Calculated properties

Q: What does r²SCAN give for a Ti_Sn center in tetragonal Ag2 In1 Sn1 Te4 [I-42m] (1 in 4)?
A: The unit-cell edge length a is 6.534 Å, the unit-cell edge length c is 12.95 Å, the mean dopant–neighbour distance over the 4 closest atoms is 2.716 Å and the relative variation of the volume per atom is -1.678 %.

Task: estimate the PBEsol result for tetragonal Co1 Mo4 Nb5 [P4/mmm].
Answer: elastic constant C33 394.6 GPa, elastic constant C44 53.90 GPa, VRH Poisson's ratio 0.347, longitudinal sound speed in the polycrystalline material 5.907 km s⁻¹, S-wave velocity of the polycrystalline material 2.860 km s⁻¹ and Debye temperature from elastic constants 381.0 K

Q: What does r²SCAN give for a V_Pt^{0} center (4-fold site) in tetragonal Ca2 Pt3 Ru1 Si4 [P-4m2] (40-atom cell, from the pure elements)?
A: The E_f is 3.6 eV.

Q: What does PBEsol give for orthorhombic Cu3 Ni3 Sn2 [Pmmm]?
A: The unit-cell edge length a is 3.766 Å, the unit cell dimension b is 3.793 Å and the unit-cell edge length c is 7.294 Å.